Heusler Pd$_2$MnAl in Fm$\bar{3}$m
functional: r2SCAN
shear modulus: 40.1 GPa
Young's modulus: 111 GPa
Poisson ratio: 0.38
density: 8.41 g/cm³
hydrostatic bulk modulus: 155 GPa
universal anisotropy index: 5.9